Calculated properties

β′-MoO3, Hf_Mo (site 2 of 2), 1/8 substitution
functional: mTASK
net spin moment of the cell: 1.999 μB
largest spin moment on one atom: 0.758 μB

HfZr4In (P2/m)
functional: DFT (r2SCAN)
elastic Debye temperature: 263.0 K